Calculated properties

Q: What does r²SCAN+rVV10 give for Sb2S3 (space group P2_1/c)?
A: The shear modulus is 14 GPa and the modulus of elasticity is 34 GPa.

Task: estimate the r²SCAN+rVV10 result for defect chalcopyrite CdGa2Te4 (space group I-4).
Answer: shear modulus 18 GPa and modulus of elasticity 46 GPa

Task: estimate the r²SCAN+rVV10 result for BiSb3Se6 (space group P21/m).
Answer: shear modulus 14 GPa and modulus of elasticity 37 GPa

Q: What does r²SCAN give for Ca3RhC4 (space group C2/m)?
A: The shear modulus is 32 GPa and the modulus of elasticity is 83 GPa.

Task: estimate the r²SCAN result for CaLa2PtO6 (space group P2_1/c).
Answer: shear modulus 58 GPa and modulus of elasticity 154 GPa

Q: What does r²SCAN give for Sr3MgSi8 (space group R32)?
A: The shear modulus is 27 GPa and the modulus of elasticity is 72 GPa.

Task: estimate the r²SCAN result for Rb2Li2SiO4 (space group P-1).
Answer: shear modulus 26 GPa and modulus of elasticity 67 GPa

Task: estimate the r²SCAN+D4 result for PtSeS (space group P3m1).
Answer: shear modulus 31 GPa and modulus of elasticity 76 GPa

Task: estimate the r²SCAN result for CaSc2O4 (space group Pmmn).
Answer: shear modulus 60 GPa and modulus of elasticity 155 GPa

Q: What does r²SCAN+U give for MnIn2F6 (space group P-1)?
A: The shear modulus is 27 GPa and the modulus of elasticity is 71 GPa.

Task: estimate the r²SCAN result for Mg2CoGa3 (space group Cmcm).
Answer: shear modulus 46 GPa and modulus of elasticity 117 GPa

Q: What does r²SCAN give for Sc4ZnGa3 (space group Amm2)?
A: The shear modulus is 48 GPa and the modulus of elasticity is 120 GPa.

Q: What does r²SCAN+rVV10 give for SbTe5 (space group P2/m)?
A: The shear modulus is 9 GPa and the modulus of elasticity is 24 GPa.

Q: What does r²SCAN give for Cs2Hf(BO3)2 (space group R-3m)?
A: The shear modulus is 34 GPa and the modulus of elasticity is 81 GPa.

Q: What does r²SCAN give for Zr4CN3 (space group C2/m)?
A: The shear modulus is 167 GPa and the modulus of elasticity is 412 GPa.

Task: estimate the r²SCAN result for TaGa2 (space group Cmcm).
Answer: shear modulus 98 GPa and modulus of elasticity 241 GPa

Task: estimate the GGA-PBEsol result for Mg3Pd4Bi (space group R-3m).
Answer: shear modulus 32 GPa and modulus of elasticity 88 GPa

Q: What does r²SCAN give for Pb2Ga2S5 (space group Pna21)?
A: The shear modulus is 15 GPa and the modulus of elasticity is 39 GPa.

Task: estimate the r²SCAN result for Sc2Nb3Si3 (space group Amm2).
Answer: shear modulus 92 GPa and modulus of elasticity 229 GPa

Task: estimate the r²SCAN result for SrMgIn3 (space group I-4m2).
Answer: shear modulus 28 GPa and modulus of elasticity 69 GPa

Task: estimate the r²SCAN result for Ta5W2 (space group I4/mmm).
Answer: shear modulus 57 GPa and modulus of elasticity 159 GPa

Task: estimate the r²SCAN result for Mg4NiIn (space group Immm).
Answer: shear modulus 23 GPa and modulus of elasticity 60 GPa

Q: What does r²SCAN give for SrPd8Cu4 (space group I4/mmm)?
A: The shear modulus is 50 GPa and the modulus of elasticity is 134 GPa.

Task: estimate the r²SCAN result for Th5Rh2 (space group C2/c).
Answer: shear modulus 25 GPa and modulus of elasticity 68 GPa

Q: What does r²SCAN give for La2Pt4Cu3 (space group Cmce)?
A: The shear modulus is 37 GPa and the modulus of elasticity is 102 GPa.

Q: What does r²SCAN give for Hf4ZrC4 (space group C2/m)?
A: The shear modulus is 152 GPa and the modulus of elasticity is 363 GPa.

Q: What does r²SCAN+rVV10 give for Ca2YSe3 (space group P-3m1)?
A: The shear modulus is 42 GPa and the modulus of elasticity is 103 GPa.

Q: What does r²SCAN give for Ga2SbP (space group I-42d)?
A: The shear modulus is 45 GPa and the modulus of elasticity is 111 GPa.

Task: estimate the r²SCAN result for Ta2Te2S (space group P21/m).
Answer: shear modulus 39 GPa and modulus of elasticity 99 GPa

Q: What does r²SCAN give for La3GdO (space group Pm-3m)?
A: The shear modulus is 27 GPa and the modulus of elasticity is 68 GPa.

Q: What does r²SCAN+rVV10 give for Mg4CoNi2C5 (space group P-1)?
A: The shear modulus is 39 GPa and the modulus of elasticity is 102 GPa.

Task: estimate the r²SCAN result for Ti6Zn5In (space group Immm).
Answer: shear modulus 64 GPa and modulus of elasticity 161 GPa